DFT results

tetragonal Ca$_5$Zn$_4$Ge(110) surface (P4/mmm), 7.6 Å thick film; HSEsol; theoretical bandgap energy 0.0 eV
cubic LaYCu$_2$ (Fm-3m); HSE06 hybrid DFT; theoretical bandgap energy 0.0 eV
triclinic Pd$_8$Ni$_3$Pt (P1); HSE06 hybrid DFT; theoretical bandgap energy 0.0 eV
NaLiZnSe2 (C2/m); HSE12+SOC; theoretical bandgap energy 3.0 eV
orthorhombic Pd$_5$Sn (Cmme); HSE06 hybrid DFT; theoretical bandgap energy 0.0 eV
Sc2CoSiGe (C2/m); r2SCAN meta-GGA; theoretical bandgap energy 0.0 eV
hexagonal Mg$_3$Y$_3$AgZn$_2$(10-10) surface (P-62m), 19.4 Å thick film; DFT-LDA; theoretical bandgap energy 0.0 eV
Ta3MoSi2 (Fmm2), (110) surface, 6.5 Å film; HSE12s+SOC; theoretical bandgap energy 0.0 eV
PdAuSn (I4mm), (110) surface, 7.5 Å film; PBEsol+DMFT; theoretical bandgap energy 0.0 eV
triclinic InGa$_2$As$_2$Sb (P1); r2SCAN meta-GGA; theoretical bandgap energy 0.3 eV
orthorhombic Ag$_2$ZnSiTe$_4$ (Fmm2); B3PW91; theoretical bandgap energy 1.3 eV
Mn$_2$ZrGe$_2$, slab model of the (100) surface, ~8 Å thick, indexed on the ordered crystal's axes; HSE06 hybrid DFT; theoretical bandgap energy 0.0 eV